First-principles data

- bare (111)-oriented iridium surface, P atom (bonded to 3 Cl, and to Ir of the surface) of intact adsorbed PCl3, coverage 0.98 per nm²: RPBE ΔSCF on r2SCAN+rVV10 geometries (remark: not checked against measurements; at best metastable, as a reacted form is lower) core-level P 2p3/2 binding-energy shift (relative to P bonded to 3 Cl in gaseous PCl3, after adding the adsorbate-free surface's work function) -2.05 eV
- In-Zn-O in the amorphous phase (In:Zn at. ratio 1:2), O atom (bonded to 4 Zn; 3.43 Å from the defect) at an O vacancy (charge +2; the missing O was bonded to 1 In and 3 Zn; nearest metals Zn at 1.9 Å, Zn at 2.3 Å, In at 2.3 Å, Zn at 2.6 Å and Zn at 2.9 Å): HSE06 on r2SCAN geometries (remark: such values missed their lab check; a learned potential made the glass) quadrupole coupling C_Q of ¹⁷O -2.39 MHz
- α-quartz SiO2 [P3221], N on O's site next to Sn on Si's site, in its lowest form at each charge: HSE06 (remark: the supercell may bias an open shell's anisotropy; not checked against measurements) lowest principal value of the elastic dipole (positive if it expands the crystal) (charge 0) -0.1 eV, middle principal value of the elastic dipole (positive if it expands the crystal) (charge 0) 2.9 eV, highest principal value of the elastic dipole (positive if it expands the crystal) (charge 0) 6.5 eV
- the gas-phase dissociation Si(OMe)3(dmae)⁺ → Si(OMe)3⁺ + dmae, dmae: 2-dimethylaminoethoxo: ωB97M-V//ωB97X-D3(BJ) (remark: not checked against measurements) dissociation energy at 0 K 4.08 eV
- diffusion of the interstitial N in bulk NiAl: RPBE (remark: the same calculation in r2SCAN missed its lab check) migration barrier 0.41 eV
- β-trisilicon tetranitride, Ge_Si–Hf_Si, net spin 1 μB at charge -1 and 0 μB at charge -2, in a metastable form at charge -2: HISS (remark: one charge is never the lowest (negative U); such barriers missed their lab check, and real ones can be far lower) classical capture barrier from the configuration-coordinate curves (electron capture at charge -1) 0.05 eV, Marcus capture barrier (electron capture at charge -1) 0.06 eV
- freestanding ZrO2 membrane with (011) faces and 8 cation layers, derived from the polar oIII polymorph (Pca2_1), polar axis c, at -1.5% biaxial strain, bare: r2SCAN+rVV10 (remark: the same calculation in HSE06 missed its lab check; it may have no barrier to the lower form; only metastable; the k-mesh can miss a band edge) ionisation energy (from the bulk band edge, polarization's positive face) 5.64 eV, ionisation energy (from the bulk band edge, polarization's negative face) 7.42 eV
- Si(100)-(2×1) with one OH and one H coadsorbed on each dimer in a non-alternating arrangement along the row, Cl atom (bonded to Sn; Cl-Sn 2.33 Å; one of 3 alike) of intact adsorbed SnCl4, coverage 0.85 per nm²: r2SCAN ΔSCF on r2SCAN+rVV10 geometries (remark: not checked against measurements; the surface is metastable, as it has a lower form; at best metastable, as a reacted form is lower) initial-state part of the Cl 2p3/2 shift (relative to Cl bonded to Sn in gaseous SnCl4) -0.88 eV
- (100) facet of HfF4, ligand transfer F* + TiCl4 → Cl* + TiFCl3, which hands Cl to a top Hf atom (originally bonded to 6 F; already with 2 Cl in place of as many F), 1.52 nm² cell: transition-state theory on HSE06-D3(BJ)//r2SCAN+rVV10 (remark: r2SCAN+rVV10 missed its lab check on barriers; a higher saddle may lie on the way; other bonds change too; the barrier may be largely the molecule's release from another site; the products lie above the transition state; the saddle may be that of another motion) log10 of the rate of crossing the barrier in s⁻¹ (from the gas at 1 Torr, per free site, 150 °C) 1.4, log10 of the rate of crossing the barrier in s⁻¹ (from the gas at 1 Torr, per free site, 250 °C) 1.1, log10 of the rate of crossing the barrier in s⁻¹ (from the gas at 1 Torr, per free site, 350 °C) 0.9, log10 of the rate constant of crossing the barrier in s⁻¹ (from the adsorbed state, 150 °C) 5.0, log10 of the rate constant of crossing the barrier in s⁻¹ (from the adsorbed state, 250 °C) 6.5, log10 of the rate constant of crossing the barrier in s⁻¹ (from the adsorbed state, 350 °C) 7.5
- CH3Cl adsorbed on Rh(100): detailed balance with unit sticking on optB88-vdW//rev-vdW-DF2 (remark: the same calculation in rev-vdW-DF2 missed its lab check on binding energies) log10 of the desorption rate constant in s⁻¹ (200 °C) 8.3, log10 of the desorption rate constant in s⁻¹ (300 °C) 9.4, log10 of the desorption rate constant in s⁻¹ (400 °C) 10.1
- hafnium osmium phosphide HfOsP [P-62m]: HSE06 (remark: not checked against measurements; the lattice has imaginary phonons at 295 K in one or more functionals) ballistic conductance per area (across the (0001) plane) 0.595 ×10¹⁵ S/m², ballistic conductance per area (across the (10-10) plane) 0.297 ×10¹⁵ S/m², ballistic conductance per area (across the (11-20) plane) 0.295 ×10¹⁵ S/m², ballistic conductance per area (across the (10-11) plane) 0.529 ×10¹⁵ S/m², ballistic conductance per area (mean over all planes) 0.425 ×10¹⁵ S/m²
- Ga-Zn-O in the amorphous phase (Ga:Zn at. ratio 1:2), O atom (bonded to 2 Ga and 2 Zn; 2.74 Å from the defect) at an O vacancy holding two H (charge +2; as one H on metal and a hydroxyl; the missing O was bonded to 2 Ga and 1 Zn; nearest metals Ga at 1.9 Å, Ga at 1.9 Å, Ga at 2.9 Å, Zn at 3.0 Å and Zn at 3.3 Å): r²SCAN (remark: not checked against measurements; a learned potential made the glass; without the cell's charged background, about 0.2 eV higher per unit of positive charge; with the core hole its sign may differ) initial-state O 1s binding-energy shift (relative to its element's mean in the defect-free film) -0.04 eV, initial-state O 1s binding-energy shift (relative to the same atom without the defect) 0.05 eV
- Ga at the coincidence interface of Mo(110) with N-terminated TiN(111), one solute atom per 0.98 nm², matched at 14:13 surface cells, rotated by 0.8°, TiN strained by 0.2% and -2.7%: r²SCAN (remark: this method missed its lab check; an idealized interface, with no sites tried inside the TiN; the fracture surfaces are metastable) Rice-Wang change in the work of separation per solute atom (negative if embrittling) (solute on the Mo fracture surface) -1.30 eV, change in the work of separation per area (solute on the Mo fracture surface) -0.21 J/m²
- aqueous [Ge(C6H4O2)2(OH)2]²⁻, octahedral, singlet, ligand bound by 4 phenolic O; ligand, in any protonation state: catecholate: B3LYP-D4/C-PCM with no outer waters shortest bond length from Ge to the ligand's phenolic O 1.931 Å, longest bond length from Ge to the ligand's phenolic O 1.965 Å, bond length from Ge to hydroxide 1.866 Å
- cubic diamond (carbon), Os_C defect, charge -1, spin 1/2, about C3v symmetry, nucleus: C with 4 C at 1.50 to 1.56 Å and 1 Os at 2.49 Å, 2.49 Å from the atom with the most spin, mean of 3 alike: PBEsol on HSE06 geometries isotropic ¹³C hyperfine coupling a -6.71 MHz, axial ¹³C hyperfine coupling b (A∥ = a + 2b) -0.85 MHz, net spin on the atom (in its Voronoi cell) 0.015 electrons
- intermediate in the aqueous cleavage of the Si-H bond of Si(SiH3)3-H (a cluster model of silicon) by F⁻, 6 further explicit waters, etchant at 1 mol/L, associative path; at this point: adduct: B3LYP-D4/C-PCM Si-H distance (bond to the leaving group) 1.487 Å, Si-F distance (new bond) 1.902 Å, angle between the new bond and the bond to the leaving group 87 degrees